When RuNi3Si4 (Pm) (under biaxial strain of +0.5% in the (001) plane) is calculated with GFN1-xTB (tight binding), the atomic volume is 14.2 Å³ per atom.